Crystal, Space group, Case, Functional, Remark, Result
hydrolysis in liquid water of the Si–O linkage of a Si(CH3)2(OH)-OSiH3 cluster representing a low-dielectric-constant organosilicate, -, associative reaction in pure water with 3 more waters included explicitly, B3LYP-D4/C-PCM, this method missed its lab check, free energy rise between the two structures that determine the ωB97M-V barrier (25 °C) 134.1 kJ mol⁻¹
rearranged amorphous Si3N4 with NH2 and NH groups, -, "one impact of a neutral 50 eV Ar atom, incident along the normal, on a line that passes 1.12 Å from N 4.2 Å below the top and 0.41 Å from Si 5.2 Å below the top, slab at 0 K, at the moment of the greatest force on the projectile", r2SCAN+rVV10 on r2SCAN geometries, "not checked against measurements; one trajectory, not a mean; a learned potential made the glass", potential energy relative to the slab at rest and the projectile at infinity 19.91 eV
amorphous Al2O3 on amorphous InGaZnO4, -, "C on O's site with added H (charge +4; spin moment 1 μB; 0.4 Å into the amorphous InGaZnO4 from the interface; nearest its centre are C at 0.5 Å, H at 0.5 Å and O at 1.6 Å) in a stack", PBEsol on HSE06 geometries, atoms' shifts narrowly missed their lab check; one small model of the interface; includes a wider rearrangement of the stack; atoms move off their sites; a lower structure may be missing, "initial-state O 1s binding energy shift due to the defect, for a single atom 1.6 Å from the defect centre 1.99 eV; initial-state contribution to the defect-induced O 1s binding-energy shift ΔE_B of an individual atom 1.7 Å from the defect center (algebraically lower of 2 distinct shifts at that distance) 1.45 eV; defect-induced O 1s BE shift without final-state effects (one atom 1.7 Å from the defect center, higher signed value of the 2 site types there) 1.91 eV; initial-state O 1s binding energy shift due to the defect, for a single atom 2.6 Å from the defect centre 0.64 eV; initial-state Al 2p binding energy shift due to the defect, for a single atom 2.7 Å from the defect centre 0.91 eV; initial-state O 1s binding energy shift due to the defect, for a single atom 2.8 Å from the defect centre 0.66 eV"
solid Al(C3H9As)Cl3 (C3H9As has SMILES C[As](C)C), -, "molecular crystal, space group P21/m, 2 formula units per primitive cell, hypothetical packing copied from the Ga analogue", PBE0-D4//rev-vdW-DF2, "the same calculation in rev-vdW-DF2 missed its lab check on differences between like compounds; melting and decomposition are ignored; this method overstates metal-organics' vapor pressures, on average over tenfold", log10 of the vapor pressure in Pa at 25 °C -1.6; log10 of the vapor pressure in Pa at 50 °C -0.3; log10 of the vapor pressure in Pa at 100 °C 1.9; log10 of the vapor pressure in Pa at 150 °C 3.5; solid–vapour equilibrium temperature at 1 Torr 379 K
aqueous-phase oxidation of GeH3-SnH3 (a model cluster for GeSn) with H2O2 at the Ge-Sn bond, -, "one-step oxidation pathway at c_etchant = 1 M, model with 3 additional explicit H₂O", ωB97M-V/SMD//B3LYP-D4, this method missed its lab check, "activation free energy at 25 °C (largest rise from the reactants or any earlier minimum) 157.9 kJ mol⁻¹; log₁₀(k_TST/s⁻¹) per bond (25 °C, [etchant] = 1 M) -14.9; log_10 of the second-order transition-state theory rate constant per bond in M⁻¹ s⁻¹ (25 °C, dilute limit) -14.9"
gas-phase DEA reaction GaCl2I + e⁻ → GaCl2⁻ + I, -, -, ωB97M-V//ωB97X-D3(BJ), not checked against measurements, thermodynamic energy threshold E_thr at 0 K -0.30 eV
molecule of O2 occupying an interstice in an amorphous oxide of In and Ga in the atomic ratio 1:2, -, mean over sites next to voids, HSE06 (relaxed in HSE06), "a learned potential made the glass; not checked against measurements, and a related check on crystals missed", effective correlation energy U 0.32 eV
4H-SiC, P63mc, "Au on C's site, 4H polytype, hexagonal (h) C site, charge +3", r²SCAN, -, Au displacement from the ideal lattice site 0.02 Å
unimolecular decomposition of the free ZrS2 cation to S + ZrS⁺, -, -, ωB97M-V//ωB97X-D3(BJ), not checked against measurements, fragmentation energy at 0 K 3.74 eV
gas-phase dissociative ionization e⁻ + Si(iBu)Cl3 → SiCl3⁺ + iBu + 2 e⁻, -, -, PBE0-D3(BJ)//ωB97X-D3(BJ), not checked against measurements, thermodynamic energy threshold E_thr at 0 K 11.68 eV
SiH3N(CH3)2* decomposition to N(CH3)2* and SiH3* over the Si-terminated (210) facet of TiSi (lattice parameters ordered b < c < a), -, -, optB88-vdW//rev-vdW-DF2, not checked against measurements, "energy change of the surface reaction, each species adsorbed on its own 0.16 eV"
monoclinic gallium(III) oxide, -, "vacancy–vacancy complex (v_{O}–v_{O}), at O sites with 3 Ga neighbors (average 1.91 Å) and 3 Ga neighbors (average 1.87 Å), spin moment 1 μB in the +1 charge state and 0 μB in the 0 charge state, with the 0 charge state in a metastable structure", DD-r2SCAN, one charge is never the lowest (negative U); such values missed their lab check, structural relaxation energy of the q = +1 state from the atomic positions of the q = 0 state 1.65 eV; structural relaxation energy of the q = 0 state from the atomic positions of the q = +1 state 1.22 eV
carbon, #227, "Mg in an interstitial position (Mg_{i}), neutral charge state", PBEsol (partly with r2SCAN force constants) + T-matrix and Boltzmann transport, "the same calculation in r2SCAN missed its lab check; from a small supercell, whose images affect the defect strongly", lattice contribution to the thermal conductivity at 300 K with 1 × 10¹⁷ defects per cm³ 2290 W m⁻¹ K⁻¹; lattice thermal conductivity at 300 K for a defect concentration of 1 × 10¹⁸ cm⁻³ 2090 W m⁻¹ K⁻¹; phonon thermal conductivity at 300 K and a defect density of 1 × 10¹⁹ cm⁻³ 1280 W m⁻¹ K⁻¹; phonon thermal conductivity at 300 K and a defect density of 1 × 10²⁰ cm⁻³ 471 W m⁻¹ K⁻¹
a-SiO2 (4.1 OH/nm²), -, "(cyclopentadienyl)tris(dimethylamido)hafnium adsorbed, 1.45 nm² supercell, gas pressure 10 Pa", transition-state theory on r2SCAN+rVV10, not checked against measurements; one patch of a glass that a learned potential made; the slab has a lower form, "log10 θ_mol,eq (fractional, non-reactive) at 250 °C -4.9"
monoclinic hafnia, -, "Fe in an interstitial position (Fe_{i}), charge 0, spin 1, about C1 symmetry, nucleus: O with 3 Hf at 2.06 to 2.18 Å, 2.52 Å from the atom with the most spin", r2SCAN on HSE06 geometries, in a test radical the isotropic part was over 25% off the all-electron value, isotropic ¹⁷O HFCC -12.1 MHz; ¹⁷O axial hyperfine parameter b with A∥ = a + 2b -2.70 MHz
"Sr-doped m-HfO2 (P21/c), 3.12 cat% Sr, with 1.56% compensating O vacancies", -, "fully relaxed, single Hf31SrO63 SQS", r2SCAN+rVV10, -, mean static dielectric constant at fixed strain 17.4; smallest principal component of the clamped static dielectric tensor 14.5; intermediate principal value of the clamped static dielectric tensor 18.3; highest principal component of the static clamped-strain permittivity 19.4
the gas-phase reaction SnH3(tBu) → SnH4 + Me2C=CH2, -, -, r2SCAN-D4//PBE0-D3(BJ), not checked against measurements, enthalpy of reaction at 298 K 79.6 kJ mol⁻¹
(0001) surface of ruthenium with all fcc hollow sites occupied by hydrogen atoms, -, "reaction Ru(EtCp)2 → Ru(EtCp)* + EtCp* (Ru(EtCp)2 = bis(ethylcyclopentadienyl)ruthenium), 1.01 nm² supercell, gas pressure 10 Pa", transition-state theory on r2SCAN+rVV10, "this method missed its lab check on sticking probabilities; another reaction may be faster; crowded by its periodic images; the product can fall back, so it assumes a further step that takes 1 s; the saddle may be that of another motion; with estimated vibrations", "log10 of the net turnover frequency in s⁻¹ at 150 °C, neglecting competing reactions -14.1; log10 of the net turnover frequency in s⁻¹ at 250 °C, neglecting competing reactions -13.4; log10 of the net turnover frequency in s⁻¹ at 350 °C, neglecting competing reactions -13.6; log10 of the net turnover frequency in s⁻¹ at 450 °C, neglecting competing reactions -13.6"
"thermal ALD of CoAl on Al/Co-terminated CoAl(110) from Co(iPr-amd)2, then AlI3, then H2", -, "doses: 10 Pa for 2 s then 100 Pa for 10 s then 100 Pa for 10 s, with 5 s purges, iPr-amd: N,N'-diisopropylacetamidinate", a mean-field microkinetic model on rev-vdW-DF2 (worse than guessing on published processes), "this model missed its lab check; the precursor already loosens a ligand as it lands; the model has no sink for the precursor's carbon, so any that stays limits growth; no growth of CoAl, with solid AlN favoured; that may be false, as this functional puts deposition too far uphill; not yet steady", net Al growth per cycle at 100 °C 0.0050 atoms/nm²; net Co growth per cycle at 100 °C 0.0052 atoms/nm²; net Al growth per cycle at 200 °C 0.0087 atoms/nm²; net Co growth per cycle at 200 °C 0.014 atoms/nm²
gaseous W(CO)2(NO), -, name: dicarbonyl(nitrosyl)tungsten, B2GP-PLYP-D3(BJ)//ωB97X-D3(BJ), not checked against measurements; spin-contaminated; a ground state's spin is unsure, EA_ad 1.62 eV
an extra Na atom in organosilicate glass (SiCOH) with one methyl group to each Si, -, Fermi level at mid-gap, HSE06 on r2SCAN geometries, not checked against measurements; the glass is a bond-switching model, most stable charge state 1 e
amorphous In-Ga-Zn oxide (In:Ga:Zn = 1:1:2), -, "O atom (bonded to 1 In, 1 Ga and 2 Zn at 1.98 to 2.17 Å), defect-free, quenched sample 2", r2SCAN with semicore states, such values missed their lab check; a learned potential made the glass, ¹⁷O quadrupolar coupling constant C_Q 2.63 MHz
cuprite copper(I) oxide, -, "H–N complex (H_{i}–N_{O}), q = 0", r²SCAN, such values missed their lab check, "initial-state chemical shift of the oxygen 1s binding energy for one atom 2.9 Å from the centre of the defect, referenced to the perfect lattice 0.03 eV; initial-state chemical shift of the O 1s binding energy with respect to the defect-free host, averaged over 2 atoms located 3.5 Å from the center of the defect -0.09 eV; initial-state chemical shift of the oxygen 1s binding energy for one atom 3.6 Å from the centre of the defect, referenced to the perfect lattice 0.06 eV"
a-Al2O3 (7.2 OH/nm²), -, "reaction O-[C3H9Si]* + AlMe3 → O-AlMe2* + [C3H9Si]Me (AlMe3 = trimethylaluminium) at a full inhibitor layer of (dimethylamino)trimethylsilane (bound by SiMe3(NMe2) + H* → SiC3H9* + C2H7N; 2.7 per nm²), less one molecule per cell,, 1.11 nm² supercell, gas pressure 10 Pa", transition-state theory on r2SCAN+rVV10, "not checked against measurements; from a constrained structure, not a true saddle; one patch of a glass that a learned potential made; the slab has a lower form; with estimated vibrations", "log10 of the net turnover frequency in s⁻¹ at 150 °C, neglecting competing reactions -11.6; log10 of the net turnover frequency in s⁻¹ at 250 °C, neglecting competing reactions -6.9; log10 of the net turnover frequency in s⁻¹ at 350 °C, neglecting competing reactions -4.1"